Q: What does B2GP-PLYP-D3(BJ)//ωB97X-D3(BJ) give for the gas-phase dissociative electron attachment e⁻ + InMe(NEtMe) → InMe⁻ + NEtMe (remark: not checked against measurements)?
A: The reaction threshold energy from thermochemistry at 0 K is 0.96 eV.

Q: What does CCSD(T)//ωB97X-D3(BJ) give for the gas-phase DEA channel FeI2(CO) + e⁻ → FeI2⁻ + CO (remark: not checked against measurements)?
A: The reaction threshold energy from thermochemistry at 0 K is -1.70 eV.

Q: What does B2GP-PLYP-D3(BJ)//ωB97X-D3(BJ) give for the gas-phase dissociative ionization e⁻ + CH2FCH=CH2 → CHFCHCH2⁺ + H + 2 e⁻ (parent molecule: 3-fluoropropene) (remark: this method's mean absolute error is over its lab check's limit)?
A: The reaction threshold energy from thermochemistry at 0 K is 11.27 eV.

Task: estimate the CCSD(T)//ωB97X-D3(BJ) result for the gas-phase dissociative electron attachment e⁻ + SnBr3I → SnBr2I⁻ + Br (remark: not checked against measurements).
Answer: reaction threshold energy from thermochemistry at 0 K -1.07 eV

Task: estimate the PBE0-D3(BJ)//ωB97X-D3(BJ) result for the gas-phase ion-pair formation e⁻ + GeMe2(OMe) → GeMe(OMe)⁺ + CH3⁻ + e⁻ (remark: not checked against measurements).
Answer: reaction threshold energy from thermochemistry at 0 K 9.80 eV

Task: estimate the CCSD(T)//ωB97X-D3(BJ) result for the gas-phase dissociative ionization e⁻ + SiCl2(OSiH3) → SiCl(OSiH3) + Cl⁺ + 2 e⁻ (remark: not checked against measurements).
Answer: reaction threshold energy from thermochemistry at 0 K 15.62 eV

Task: estimate the ωB97M-V//ωB97X-D3(BJ) result for the electron-induced ion-pair dissociation of gaseous FeI2(CO)4 into CO⁺ and FeI2(CO)3⁻ (remark: not checked against measurements; far from the other functionals).
Answer: reaction threshold energy from thermochemistry at 0 K 12.10 eV

Q: What does PBE0-D3(BJ)//ωB97X-D3(BJ) give for the gas-phase dissociative ionization e⁻ + TiF4(NMe3) → TiF4⁺ + NMe3 + 2 e⁻ (remark: not checked against measurements)?
A: The reaction threshold energy from thermochemistry at 0 K is 15.21 eV.

Q: What does PBE0-D3(BJ)//ωB97X-D3(BJ) give for the gas-phase dissociative electron attachment e⁻ + MoCp(OMe)2 → Mo(OMe)2 + Cp⁻ (remark: not checked against measurements; a ground state's spin is unsure)?
A: The reaction threshold energy from thermochemistry at 0 K is 2.06 eV.

Q: What does r2SCAN-D4//ωB97X-D3(BJ) give for the gas-phase dissociative ionization e⁻ + Mg(OMe) → Mg⁺ + OCH3 + 2 e⁻ (remark: not checked against measurements)?
A: The reaction threshold energy from thermochemistry at 0 K is 9.95 eV.

Q: What does PBE0-D3(BJ)//ωB97X-D3(BJ) give for the gas-phase dissociative electron attachment e⁻ + EtCp → C7H8⁻ (SMILES CCC1=CC=C[C]1) + H (parent molecule: ethylcyclopentadienyl radical) (remark: not checked against measurements)?
A: The reaction threshold energy from thermochemistry at 0 K is 3.14 eV.

Task: estimate the ωB97M-V//ωB97X-D3(BJ) result for the gas-phase dissociative ionization e⁻ + Hguan → CH3CHNHC(N(CH3)2)NCH(CH3)2⁺ + CH3 + 2 e⁻ (parent molecule: N,N'-diisopropyl-N'',N''-dimethylguanidine).
Answer: reaction threshold energy from thermochemistry at 0 K 8.96 eV

Q: What does ωB97M-V//ωB97X-D3(BJ) give for dissociative ionization of gaseous AgS by electron impact to give Ag + S⁺ + 2 e⁻ (remark: not checked against measurements)?
A: The reaction threshold energy from thermochemistry at 0 K is 12.80 eV.

Task: estimate the B2GP-PLYP-D3(BJ)//ωB97X-D3(BJ) result for dissociative ionization of gaseous MoHCl2 into MoHCl + Cl⁺ + 2 e⁻ by electron impact (remark: not checked against measurements).
Answer: reaction threshold energy from thermochemistry at 0 K 16.86 eV

Q: What does ωB97M-V//ωB97X-D3(BJ) give for the gas-phase ion-pair formation e⁻ + NbF5(CO) → NbF4(CO)⁺ + F⁻ + e⁻ (remark: not checked against measurements)?
A: The reaction threshold energy from thermochemistry at 0 K is 9.75 eV.

Task: estimate the r2SCAN-D4//ωB97X-D3(BJ) result for the gas-phase dissociative electron attachment e⁻ + MnI2 → MnI⁻ + I (remark: not checked against measurements).
Answer: reaction threshold energy from thermochemistry at 0 K 2.00 eV

Task: estimate the PBE0-D3(BJ)//ωB97X-D3(BJ) result for the gas-phase ion-pair formation e⁻ + Mo(PhEt)(CO)3 → Mo(CO)3⁻ + PhEt⁺ + e⁻ (PhEt: ethylbenzene) (remark: not checked against measurements).
Answer: reaction threshold energy from thermochemistry at 0 K 9.92 eV

Task: estimate the PBE0-D3(BJ)//ωB97X-D3(BJ) result for the gas-phase dissociative electron attachment e⁻ + La(vinyl)Cl2 → LaCl2⁻ + C2H3 (remark: not checked against measurements).
Answer: reaction threshold energy from thermochemistry at 0 K 2.20 eV

Task: estimate the B2GP-PLYP-D3(BJ)//ωB97X-D3(BJ) result for the gas-phase dissociative electron attachment e⁻ + CoBr3 → CoBr2⁻ + Br (remark: not checked against measurements).
Answer: reaction threshold energy from thermochemistry at 0 K -1.60 eV

Q: What does CCSD(T)//ωB97X-D3(BJ) give for dissociative electron attachment to gas-phase NbOBr yielding Br⁻ and NbO (remark: not checked against measurements; some of this molecule's thresholds have a large triples correction)?
A: The reaction threshold energy from thermochemistry at 0 K is 0.56 eV.

Task: estimate the r2SCAN-D4//ωB97X-D3(BJ) result for the gas-phase dissociative electron attachment e⁻ + Ir(MeCp)(C2H4) → Ir(C2H4)⁻ + MeCp (remark: not checked against measurements; a ground state's spin is unsure).
Answer: reaction threshold energy from thermochemistry at 0 K 3.09 eV

Q: What does CCSD(T)//ωB97X-D3(BJ) give for e + Si(CF3) → Si+ + CF3- + e (ion-pair production, gas phase) (remark: not checked against measurements)?
A: The reaction threshold energy from thermochemistry at 0 K is 9.17 eV.

Q: What does r2SCAN-D4//ωB97X-D3(BJ) give for the gas-phase ion-pair formation e⁻ + AlBrI2 → AlBrI⁺ + I⁻ + e⁻ (remark: not checked against measurements)?
A: The reaction threshold energy from thermochemistry at 0 K is 7.75 eV.

Task: estimate the B2GP-PLYP-D3(BJ)//ωB97X-D3(BJ) result for gas-phase Se(SiH3)⁺ production via e⁻ + Se(SiH3)2 → Se(SiH3)⁺ + SiH3 + 2e⁻ (remark: not checked against measurements).
Answer: reaction threshold energy from thermochemistry at 0 K 12.30 eV